First-principles data

crystal & space group & system & method & remark & result \\
\hline
BiVO$_4$ & P4/nbm, #125 & +2% biaxial strain in the (001) plane & MACE-MPA-0 (machine-learned potential) & - & total energy per atom referenced to zero strain 4.773 meV/atom; avg. in-plane stress (+ = tension) 2.881 GPa \\
WFeCo2P2 & Pmc21 & -3% biaxial strain in the (001) plane & MACE-MPA-0 (machine-learned potential) & - & total energy per atom referenced to zero strain 25.04 meV/atom; avg. in-plane stress (+ = tension) -12.14 GPa \\
ZnIn2 & I4/mcm & +0.8% uniaxial strain along [001] & PET-MAD-S 1.6 (machine-learned potential) & - & total energy per atom referenced to zero strain 0.096 meV/atom; uniaxial stress σ (positive in tension) 0.176 GPa \\
Si$_2$N$_2$O & Cmc2$_1$, #36 & +2.4% biaxial strain in the (001) plane & GGA-PBEsol & doubtful & total energy per atom referenced to zero strain 14.78 meV/atom \\
ordered CdS$_{0.5}$Se$_{0.5}$ & P-4m2, #115 & -2% uniaxial strain along [100] & PBEsol+D3 & - & total energy per atom referenced to zero strain 1.522 meV/atom; uniaxial stress σ (positive in tension) -0.938 GPa \\
ordered AlP$_{0.25}$As$_{0.75}$ & Pmm2, #25 & +2.25% biaxial strain in the (001) plane & PET-MAD-S 1.6+D3(BJ) (machine-learned potential) & - & total energy per atom referenced to zero strain 7.385 meV/atom; avg. in-plane stress (+ = tension) 2.349 GPa \\
Cd4Hg2SeTe5 & P3m1 & +2.4% biaxial strain in the (0001) plane, other dimensions held & GGA-PBEsol & doubtful & total energy per atom referenced to zero strain 10.60 meV/atom \\
ScInNb$_2$S$_4$Se$_4$ & - & atomically thin sheet, +1% biaxial strain in its plane & PET-MAD-S 1.6 (machine-learned potential) & - & total energy per atom referenced to zero strain 1.410 meV/atom; mean normal membrane stress (tension positive) 0.570 N/m \\
Ba$_6$In$_5$N & R-3c, #167 & -3.6% biaxial strain in the (11-20) plane, other dimensions held & PET-OMat-S (machine-learned potential) & - & total energy per atom referenced to zero strain 19.40 meV/atom; avg. in-plane stress (+ = tension) -2.547 GPa \\
Fe2Co3Ni3 & P4mm & -1.5% biaxial strain in the (001) plane & MACE-MPA-0 (machine-learned potential) & - & total energy per atom referenced to zero strain 3.428 meV/atom; avg. in-plane stress (+ = tension) -3.532 GPa \\
half-Heusler TiPtGe & F-43m & -0.5% biaxial strain in the (111) plane & GGA-PBE & - & total energy per atom referenced to zero strain 0.788 meV/atom; avg. in-plane stress (+ = tension) -1.417 GPa \\
WSSe & - & sheet, -1.5% biaxial strain in its plane & GGA-PBEsol & - & total energy per atom referenced to zero strain 7.666 meV/atom; mean normal membrane stress (tension positive) -2.700 N/m \\
WMo$_2$ & Fmmm, #69 & -0.75% biaxial strain in the (001) plane & SevenNet-l3i5 (machine-learned potential) & - & total energy per atom referenced to zero strain 1.406 meV/atom; avg. in-plane stress (+ = tension) -1.913 GPa \\
ThGeSe & I4/mmm, #139 & +1.2% uniaxial strain along [100] & GGA-PBEsol & - & total energy per atom referenced to zero strain 1.262 meV/atom; uniaxial stress σ (positive in tension) 1.488 GPa \\
In$_6$AlAs$_4$Sb$_3$ & R3m, #160 & -2% biaxial strain in the (0001) plane & PET-OMat-S (machine-learned potential) & - & total energy per atom referenced to zero strain 7.637 meV/atom; avg. in-plane stress (+ = tension) -1.978 GPa \\
CoNiZnSn & P4mm, #99 & +1.2% biaxial strain in the (001) plane & PET-OMat-S (machine-learned potential) & - & total energy per atom referenced to zero strain 1.871 meV/atom; avg. in-plane stress (+ = tension) 1.857 GPa \\